DFT results

| crystal | system | method | remark | adsorption energy (negative if bound) [eV] |
|---|---|---|---|---|
| acetylacetone (enol) adsorbed on bare β-Si3N4(0001) | intact molecule, surface coverage 0.67 nm^-2 | HSE06-D3//r²SCAN+rVV10 | not checked against measurements; the surface is metastable, as it has a lower form; at best metastable, as a reacted form is lower in r2SCAN+rVV10 | -4.08 |